At the B2GP-PLYP-D3(BJ)//ωB97X-D3(BJ) level, the gas-phase dissociation CH2FCHF → C2H3F + F (parent molecule: 1,2-difluoroethyl radical) (remark: not checked against measurements) shows a D_0 of 1.93 eV. At the PBEsol level, rutile TiO2 with 2 Al for Ti and 1 O vacancy in 16 formula units (lowest arrangement found, (001) film at 0% biaxial strain, space group Cm) (remark: not checked against measurements) shows a total-energy difference (strained minus stress-free cell) of 0.0 meV per formula unit and an average in-plane stress (tensile positive) of 0.0 GPa. At the HSE06-D3(BJ)//r2SCAN+rVV10 with a ωB97M-V cluster correction level, the etch step (*N)2(*NH)SiBr + H2O(g) → (*N)2SiBr(OH)···*NH2 (H2O adding across the Si-N back bond (to *NH)) on β-Si3N4(0001) with 6.0 NH2 and 6.0 NH per nm² (1.50 nm² cell) (remark: r2SCAN+rVV10 missed its lab check on barriers; a lower path may exist) shows an E(TS) − E(adsorbed reactants) of 2.19 eV and a relative TS energy (separated reactants = 0) of 1.72 eV. At the PW6B95-D3(BJ)//ωB97X-D3(BJ) level, an intermediate in the gas-phase ligand-exchange reaction YCl₃ + BH₃ → YHCl₂ + BH₂Cl (singlet state, old and new bonds both present) (remark: not checked against measurements) shows a relative enthalpy ΔH at 298 K (isolated reactants taken as zero) of -125.6 kJ/mol. At the r2SCAN level, an O atom (bonded to 1 In, 1 Ga and 2 Zn; 3.78 Å from the defect) at interstitial H (charge -1; as a hydroxyl; nearest metals Ga at 2.3 Å, Zn at 2.6 Å, Ga at 2.7 Å, Ga at 3.0 Å and In at 3.6 Å) in reduced-density amorphous InGaZnO₄ (ρ = 5.24 g cm⁻³) (remark: such values missed their lab check; a learned potential made the glass; metals trap two of the electrons, and in HSE06 such forms are almost never as stable as charge +1) shows a ¹⁷O quadrupole coupling C_Q (eQV_zz/h) of 2.94 MHz and a quadrupolar asymmetry parameter ηQ of 0.18. According to HSE06 on r2SCAN+rVV10 geometries, Sc-substituted TiO₂ in the brookite phase (2 Sc replacing Ti, 1 O vacancy, 8-f.u. cell) (lowest-energy configuration found, zero stress) (remark: the same calculation in r2SCAN+rVV10 missed its lab check; these methods wrongly put other TiO2 phases below rutile; the brookite cell's phonons weren't tested) has a ΔE vs. rutile of -65.1 meV per formula unit. At the ωB97M-V//ωB97X-D3(BJ) level, the gas-phase dissociative electron attachment e⁻ + TaCl4(NMe2) → TaCl4 + NMe2⁻ (remark: not checked against measurements) shows an Eth (thermochemical, 0 K) of 2.68 eV. According to optB88-vdW//r2SCAN+rVV10, the reaction CHO2* + H2O → HCOOH + OH* at a full inhibitor layer of HCOOH (bound by HCOOH → CHO2* + ½ H2; 7.6 per nm²) on Ru(0001) (clean surface) (slab cell with a surface area of 1.57 nm²) (remark: r2SCAN+rVV10 missed its lab check on layers' densities and losses; other bonds change too) has a reaction energy with the products still adsorbed, referenced to the separated reactants of -0.15 eV, a reaction energy between isolated reactants and isolated products of 0.75 eV and an energy required to desorb the gaseous product of 0.90 eV. At the RPBE//r2SCAN+rVV10 level, the reaction Cl(g) → Cl(surface) on InP(110) slab, initially bare, with Cl surface coverage of 10.9 atoms per square nanometre (A = 1.47 nm² per surface cell) (remark: r2SCAN+rVV10 missed its lab check on metals; a rebuilt layer, which a real surface needn't reach) shows a mean differential reaction energy over the range from zero to this coverage of -2.58 eV. According to RPBE//rev-vdW-DF2, the reaction TiSi(s) + SiH4(g) → TiSi2(s) + 2 H2(g) (remark: not checked against measurements) has an electronic energy change of the reaction, ΔE of -0.08 eV, a free energy of reaction, ΔGr, at 200 °C and a partial pressure of 1 bar for each gas of -0.61 eV, a free energy of reaction, ΔGr, at 300 °C and a partial pressure of 1 bar for each gas of -0.71 eV and a free energy of reaction, ΔGr, at 400 °C and a partial pressure of 1 bar for each gas of -0.82 eV. According to r2SCAN, Mg substituting for Cu at the (211) twin boundary in θ-CuAl₂ (Cu substitutional site, 3.1 Å off the boundary plane, 1 solute/0.74 nm²) (remark: not checked against measurements; a lower, rearranged form isn't counted) has a segregation energy relative to a substitutional site in bulk CuAl₂ (negative = favorable segregation) of 0.25 eV. At the r2SCAN + Landauer transport level, fcc-Cu(111)/rs-TiN(111)/fcc-Cu(111) with an N-terminated, 7-atomic-layer TiN film (bottom layer first, near-coincidence cell with 13, 9 and 13 surface unit cells, strain no more than 1%, twist angles between neighbouring crystals' close-packed directions θ1 = 14°, θ2 = 14°, leads mutually twinned) (remark: this method missed its lab check on sharp joins of pure metals; an idealized interface) shows a specific resistance of 2.62 fΩ m², a mean reflection coefficient for electrons of 74.5 % and a ballistic Landauer conductance per unit area of 0.2841 ×10¹⁵ S/m². According to rev-vdW-DF2, Al–Me-amd bond scission in Al(Me-amd)(CH₃)* to Al(CH₃)* + Me-amd* on the Al/Sc-terminated Al₃Sc(111) slab (Me-amd: N,N'-dimethylacetamidinate) (remark: this method missed its lab check; DFT didn't follow the whole path) has a forward barrier Ea,fwd, referenced to the adsorbed reactant of 0.36 eV. At the PBEsol level, wurtzite AlN doped with 33.3% Sc on the cation sites ((0001)-oriented film at -3% epitaxial strain, biaxial, one Al₃₂Sc₁₆N₄₈ special quasirandom structure, uniform switching through the hexagonal layered (h-BN-type) phase) shows a spontaneous polarization Ps (half the switched charge along c) of 128.2 μC cm⁻². At the r2SCAN-D4//ωB97X-D3(BJ) level, the gas-phase dissociative electron attachment e⁻ + InF3(SMe2) → InF2(SMe2) + F⁻ (remark: not checked against measurements) shows an Eth (thermochemical, 0 K) of 1.34 eV. According to rev-vdW-DF2, an ordered monolayer of the thiol C6H5F9S (R-SH → RS* + H*, R = 1H,1H,2H,2H-perfluorohexyl, H* on a surface anion) on bare monoclinic WO3(001) (1.84 molecules per nm², 1 per cell) (remark: not checked against measurements; protons moved, so the layer isn't quite the equation's product) has a SAM formation energy per molecule vs the unfunctionalized surface and gas-phase precursor (negative if exothermic) of -1.31 eV and a ΔE_rxn per unit area (vs uncoated surface + gas, negative if exothermic) of -2.4 eV/nm².